{"formula": "Ni2AuAg", "sg": "Fm-3m", "xc": "LDA", "remark": "without LO-TO splitting", "ω_max(Γ) [cm⁻¹]": 225}
{"formula": "In4BiSb3", "sg": "P-43m", "case": "+0.8% uniaxial strain along [001]", "xc": "optB88-vdW", "remark": "without LO-TO splitting", "ω_max(Γ) [cm⁻¹]": 158}
{"formula": "BaReF6", "sg": "R-3", "xc": "PBEsol", "remark": "without LO-TO splitting", "ω_max(Γ) [cm⁻¹]": 636}
{"formula": "B2S2Te9", "sg": "C2", "xc": "HSE06+D3(BJ)", "remark": "without LO-TO splitting", "ω_max(Γ) [cm⁻¹]": 576}
{"formula": "Hg7Se6Te", "sg": "R3m", "case": "at 1.5 GPa", "xc": "Stillinger-Weber (force field)", "remark": "without LO-TO splitting", "ω_max(Γ) [cm⁻¹]": 220}
{"formula": "In4GaPAs4", "sg": "R3m", "case": "+3% biaxial strain in the (0001) plane", "xc": "r2SCAN", "remark": "without LO-TO splitting", "ω_max(Γ) [cm⁻¹]": 340}
{"formula": "LaPdAs", "sg": "F-43m", "xc": "AM05", "remark": "without LO-TO splitting", "ω_max(Γ) [cm⁻¹]": 157}
{"formula": "Fe7Al2", "sg": "P-3m1", "xc": "r2SCAN", "remark": "without LO-TO splitting", "ω_max(Γ) [cm⁻¹]": 354}
{"formula": "PoSe2", "sg": "C2/m", "xc": "rVV10", "remark": "without LO-TO splitting", "ω_max(Γ) [cm⁻¹]": 156}
{"formula": "Cs2TlCl3", "sg": "Immm", "xc": "r2SCAN", "remark": "without LO-TO splitting", "ω_max(Γ) [cm⁻¹]": 129}
{"formula": "AuCuF6", "sg": "R-3", "xc": "PBEsol", "remark": "without LO-TO splitting", "ω_max(Γ) [cm⁻¹]": 546}
{"formula": "Ir2PdZn3", "sg": "Cmmm", "xc": "PBEsol", "remark": "without LO-TO splitting", "ω_max(Γ) [cm⁻¹]": 238}
{"formula": "Ti3S5Se", "sg": "R3", "xc": "optB88-vdW", "remark": "without LO-TO splitting", "ω_max(Γ) [cm⁻¹]": 360}
{"formula": "Sc3FeO", "sg": "Pm-3m", "xc": "PET-OMat-S (machine-learned potential)", "remark": "without LO-TO splitting", "ω_max(Γ) [cm⁻¹]": 434}
{"formula": "NaO2Cl", "sg": "C2/c", "xc": "PBEsol", "remark": "without LO-TO splitting", "ω_max(Γ) [cm⁻¹]": 836}
{"formula": "Sr2ZnS2F2", "sg": "P-4m2", "xc": "PBEsol", "remark": "without LO-TO splitting", "ω_max(Γ) [cm⁻¹]": 341}
{"formula": "CaBiS2Br", "sg": "C2/m", "case": "+1% biaxial strain in the (010) plane", "xc": "PBEsol", "remark": "without LO-TO splitting", "ω_max(Γ) [cm⁻¹]": 291}
{"formula": "GaAlN2", "sg": "P3m1", "xc": "r2SCAN", "remark": "without LO-TO splitting", "ω_max(Γ) [cm⁻¹]": 723}
{"formula": "rock-salt hafnium nitride", "case": "+3.6% shear strain between [001] and [110]", "xc": "HSE06", "remark": "without LO-TO splitting", "ω_max(Γ) [cm⁻¹]": 512}
{"formula": "tin sesquioxide", "sg": "R-3", "xc": "r²SCAN+rVV10", "remark": "without LO-TO splitting", "ω_max(Γ) [cm⁻¹]": 653}
{"formula": "CdZrZn2", "sg": "P4/mmm", "case": "on the lattice of MgZrZn2", "xc": "HSE06", "remark": "without LO-TO splitting", "ω_max(Γ) [cm⁻¹]": 195}
{"formula": "InGaSSe", "sg": "P63mc", "xc": "MACE-MPA-0+D3(BJ) (machine-learned potential)", "remark": "without LO-TO splitting", "ω_max(Γ) [cm⁻¹]": 286}
{"formula": "ScTiIrGa", "sg": "P4mm", "xc": "HSE06", "remark": "without LO-TO splitting", "ω_max(Γ) [cm⁻¹]": 306}
{"formula": "Zr3SnO", "sg": "Pm-3m", "xc": "r2SCAN", "remark": "without LO-TO splitting", "ω_max(Γ) [cm⁻¹]": 445}
{"formula": "MoCu", "sg": "Pmma", "xc": "PBEsol", "remark": "without LO-TO splitting", "ω_max(Γ) [cm⁻¹]": 258}
{"formula": "rutile titanium dioxide", "xc": "AM05", "remark": "without LO-TO splitting", "ω_max(Γ) [cm⁻¹]": 788, "experimental value": "highest zone-centre phonon = 826 cm⁻¹ (rutile, B2g, highest Raman-active mode)"}
{"formula": "HfPb", "sg": "Cmcm", "xc": "HISS", "remark": "without LO-TO splitting", "ω_max(Γ) [cm⁻¹]": 158}
{"formula": "HfCo5", "sg": "Cmmm", "xc": "r2SCAN", "remark": "without LO-TO splitting", "ω_max(Γ) [cm⁻¹]": 277}
{"formula": "TiNiGa", "sg": "P-62m", "case": "+0.5% biaxial strain in the (10-10) plane", "xc": "MACE-MPA-0 (machine-learned potential)", "remark": "without LO-TO splitting", "ω_max(Γ) [cm⁻¹]": 240}
{"formula": "spinel cadmium aluminate", "case": "+1.5% shear strain between [110] and [001]", "xc": "r2SCAN", "remark": "without LO-TO splitting", "ω_max(Γ) [cm⁻¹]": 790}
{"formula": "Sc2AlHg", "sg": "Fm-3m", "case": "on the lattice of Sc2AlIn", "xc": "r2SCAN", "remark": "without LO-TO splitting", "ω_max(Γ) [cm⁻¹]": 256}
{"formula": "YInS3", "sg": "Cmc21", "case": "on the lattice of ScInS3", "xc": "PET-OMat-S+D3(BJ) (machine-learned potential)", "remark": "without LO-TO splitting", "ω_max(Γ) [cm⁻¹]": 380}